C12H10Br2N2Zn [P-1, no. 2]
functional: r2SCAN+rVV10
second-order elastic constant C24: 0.2 GPa
second-order elastic constant C25: -0.8 GPa
second-order elastic constant C26: -2.2 GPa
second-order elastic constant C34: -1.7 GPa
second-order elastic constant C35: -5.9 GPa
second-order elastic constant C36: -1.6 GPa

YAg2F6 [C2/m, no. 12]
functional: r²SCAN
remark: elastically unstable
second-order elastic constant C11: 136 GPa
second-order elastic constant C12: 40.0 GPa
second-order elastic constant C13: 63.5 GPa
second-order elastic constant C22: 80.2 GPa
second-order elastic constant C23: 46.5 GPa
second-order elastic constant C33: 107 GPa

Y6ZrO12 [R-3, no. 148]
functional: r²SCAN
second-order elastic constant C11: 260 GPa
second-order elastic constant C12: 122 GPa
second-order elastic constant C13: 102 GPa
second-order elastic constant C33: 259 GPa
second-order elastic constant C44: 75.4 GPa
second-order elastic constant C14: 0.1 GPa

Ba6Rh2Pt [P-31m]
functional: r²SCAN
second-order elastic constant C11: 37.8 GPa
second-order elastic constant C12: 19.9 GPa
second-order elastic constant C13: 16.5 GPa
second-order elastic constant C33: 35.9 GPa
second-order elastic constant C44: 9.9 GPa
second-order elastic constant C15: -0.2 GPa

Y8IrGa2 [C2/m, no. 12]
functional: r²SCAN
second-order elastic constant C44: 42.0 GPa
second-order elastic constant C55: 18.3 GPa
second-order elastic constant C66: 40.9 GPa
second-order elastic constant C15: -0.4 GPa
second-order elastic constant C25: 0.1 GPa
second-order elastic constant C35: -7.2 GPa

La6BiTe5 [C2/m, no. 12]
functional: r2SCAN+rVV10
second-order elastic constant C46: 26.7 GPa

HfPt5 [Cmmm]
functional: r²SCAN
second-order elastic constant C11: 332 GPa
second-order elastic constant C12: 208 GPa
second-order elastic constant C13: 205 GPa
second-order elastic constant C22: 334 GPa
second-order elastic constant C23: 202 GPa
second-order elastic constant C33: 332 GPa

LaCoF7 [P2_1/c, no. 14]
functional: r2SCAN+U
second-order elastic constant C44: 45.1 GPa
second-order elastic constant C55: 34.9 GPa
second-order elastic constant C66: 29.4 GPa
second-order elastic constant C15: 15.1 GPa
second-order elastic constant C25: -12.0 GPa
second-order elastic constant C35: 8.3 GPa

HfAgAu4 [C2/m, no. 12]
functional: r²SCAN
second-order elastic constant C44: 42.7 GPa
second-order elastic constant C55: 4.8 GPa
second-order elastic constant C66: 54.6 GPa
second-order elastic constant C15: 3.7 GPa
second-order elastic constant C25: -4.7 GPa
second-order elastic constant C35: -17.3 GPa

Mg3PdO2(BO3)2 [C2/m, no. 12]
functional: r²SCAN
second-order elastic constant C44: 54.1 GPa
second-order elastic constant C55: 102 GPa
second-order elastic constant C66: 45.5 GPa
second-order elastic constant C15: -11.7 GPa
second-order elastic constant C25: -11.5 GPa
second-order elastic constant C35: 14.6 GPa

Ti2NiP2 [P6_3/mmc, no. 194]
functional: r²SCAN
second-order elastic constant C11: 308 GPa
second-order elastic constant C12: 154 GPa
second-order elastic constant C13: 109 GPa
second-order elastic constant C33: 192 GPa
second-order elastic constant C44: 98.8 GPa

Sc6Rh5Pt [Cmmm, no. 65]
functional: r²SCAN
second-order elastic constant C44: 58.3 GPa
second-order elastic constant C55: 57.9 GPa
second-order elastic constant C66: 31.1 GPa